With harmonic transition-state theory on RPBE//rev-vdW-DF2, we obtain for the elementary step SiI<sub>2</sub>(CH<sub>3</sub>)<sub>2</sub>* + * → SiI<sub>2</sub>CH<sub>3</sub>* + CH<sub>3</sub>* on Mo(110) (remark: the path may rise further; it probably has a faster way to split; only an estimate, as no saddle converged; further bonds break past the saddle) a log10 of the forward rate coefficient in s⁻¹ at 200 °C of 11.2, a log10 of the forward rate coefficient in s⁻¹ at 300 °C of 11.4, a log10 of the forward rate coefficient in s⁻¹ at 400 °C of 11.5, a log10 of the reverse rate constant in s⁻¹ at 300 °C, per site at unit coverages of 11.4 and a log10 of the fraction of gas-phase collisions with the surface that lead to reaction at 300 °C of -3.7. Calculations on the decomposition of surface-bound O<sub>3</sub> to surface-bound O<sub>2</sub> and oxygen adatom on Rh(111) with harmonic transition-state theory on RPBE//rev-vdW-DF2 (remark: it probably has a faster way to split; no saddle, as the path falls straight to the products; a reactant or product has no intact minimum) yield a log10 of the reverse rate constant in s⁻¹ at 300 °C, per site at unit coverages of -7.5.